Task: estimate the r2SCAN result for Zn3Ag2Y (space group P6/mmm).
Answer: net spin moment 0.00 Bohr magnetons per atom

Q: What does r2SCAN give for Al4CdAs3PSe (space group R3m)?
A: The net spin moment is 0.00 Bohr magnetons per atom.

Q: What does r2SCAN+rVV10 give for Pt5Pd5V2 (space group C2/m)?
A: The net spin moment is 0.00 Bohr magnetons per atom.

Task: estimate the B3LYP result for Ca3ZnZr4(AsO4)8 (space group I-42m).
Answer: net spin moment 0.00 Bohr magnetons per atom

Task: estimate the r2SCAN result for rhombohedral NbNaO3 (space group R3c).
Answer: net spin moment 0.00 Bohr magnetons per atom

Q: What does r2SCAN give for Pt2Y5O12 (space group C2/m) (remark: the magnetic order is undecided)?
A: The net spin moment is 0.05 Bohr magnetons per atom.

Task: estimate the r2SCAN result for ordered Nb3In0.25Al0.75 (space group Pmmm).
Answer: net spin moment 0.00 Bohr magnetons per atom

Task: estimate the r2SCAN result for N-Nb2O5.
Answer: net spin moment 0.00 Bohr magnetons per atom

Task: estimate the r2SCAN result for PtScY2 (space group Pnma).
Answer: net spin moment 0.00 Bohr magnetons per atom

Task: estimate the r2SCAN result for Al8NiSc2 (space group P4/mmm).
Answer: net spin moment 0.00 Bohr magnetons per atom

Task: estimate the r2SCAN+rVV10 result for CuGeAsTe (space group I212121).
Answer: net spin moment 0.00 Bohr magnetons per atom

Q: What does PBEsol give for C14 Mn2Ta (remark: the magnetic order is undecided)?
A: The net spin moment is 0.00 Bohr magnetons per atom.

Q: What does HSE06 give for Al7Ge8SbO28 (space group P1)?
A: The net spin moment is 0.00 Bohr magnetons per atom.

Q: What does PBEsol give for Zr6FeAl2 (space group P-62m)?
A: The net spin moment is 0.00 Bohr magnetons per atom.

Q: What does r2SCAN+U+rVV10 give for KMnPO4·H2O (space group Pmn21)?
A: The net spin moment is 0.00 Bohr magnetons per atom.

Q: What does r2SCAN give for WSm2Ba3O9 (space group P-3m1) (remark: 4f moments left out)?
A: The net spin moment is 0.00 Bohr magnetons per atom.